Formula; Case; Functional; Hirshfeld N_α − N_β for each CH group; Hirshfeld ρ_s(NH group)
gaseous HNiPr2⁺; doublet, cation of: diisopropylamine; ωB97X-D3(BJ); 0.06; 0.69